According to r²SCAN+rVV10, atomic F adsorbed on α-cristobalite SiO2(101) with 2.4 OSiMe3 and 2.4 OH per nm² (coverage 0.61 per nm², reacted: on 1 Si, CH3 came loose from the slab, and in the surface 1 Si-C bond opened) (remark: not checked against measurements; one of several forms of this termination; other products may be lower) has a reactive adsorption energy from the gas (negative if exothermic) of -3.54 eV.
At the rev-vdW-DF2//r²SCAN+rVV10 level, HCOOH on mono-H-terminated Si(100)-(2×1), both dimer atoms carrying one H each (coverage 0.85 per nm², reacted: CH3O2 (with H from the surface, on Si)) (remark: not checked against measurements; other products may be lower) shows a reactive adsorption energy from the gas (negative if exothermic) of -1.01 eV.